DFT results

Formula & Space group & Theory & Remark & Result \\
\hline
Sc5SeS5 & C2/m & r2SCAN meta-GGA & - & scandium 3d occupation number per atom 1.8; selenium 4p occupation number per atom 4.7; centre of gravity of the occupied Se 4p states with respect to the Fermi energy -5.36 eV; sulfur 3p occupation number per atom 4.8; centre of gravity of the occupied S 3p states with respect to the Fermi energy -4.69 eV \\
Sr2Ag2USe5 & C2/m, no. 12 & r2SCAN+rVV10 & - & EFG V_zz (Ag) 5.81 ×10²¹ V/m²; electric field gradient asymmetry η at the silver nucleus 0.58; EFG V_zz (Sr) 3.41 ×10²¹ V/m²; electric field gradient asymmetry η at the strontium nucleus 0.33; magnitude of e²qQ/h at the Sr site 25.1 MHz; maximum strontium nuclear quadrupole resonance (NQR) frequency 4.15 MHz \\
La3Au4Sn2 & C2/m, no. 12 & r2SCAN meta-GGA & - & mean atomic volume 26 Å3/atom \\
CaPtAuGe2 & P4/nmm, no. 129 & r2SCAN meta-GGA & metallic, and in good metals electrons carry most of the heat & Pugh's ductility index (B/G) 4.22; speed of longitudinal sound waves 3.76 km s⁻¹; shear sound velocity 1.60 km s⁻¹; mean sound speed 1.80 km s⁻¹; θ_D 199 K; lower limit of lattice thermal conductivity 0.53 W/(m·K) \\
C8H12ClN3O3S & P21 & r2SCAN+rVV10 shifted to the HSE06 gap & - & static refractive index n(0) 1.74; optical dielectric constant 3.02; refractive index n (λ = 589 nm) 1.77; double refraction at long wavelengths 0.029; birefringence at 589 nm 0.033; reciprocal dispersive power 29 \\
KAgMoCl6 & P-31c, no. 163 & r2SCAN+U+rVV10 & - & magnitude of e²qQ/h at the Cl site 21.6 MHz; maximum chlorine nuclear quadrupole resonance (NQR) frequency 11.5 MHz \\
HgCd3As2Br2 & Pmma, no. 51 & r2SCAN+rVV10 & - & avg. Bader charge (Hg) 0.14 e; avg. Bader charge (Cd) 0.71 e; avg. Bader charge (As) -0.52 e; avg. Bader charge (Br) -0.62 e \\
Ba2Au3Sn6 & P-62m, no. 189 & r2SCAN meta-GGA & - & density of states at the Fermi energy 0.33 per eV per atom \\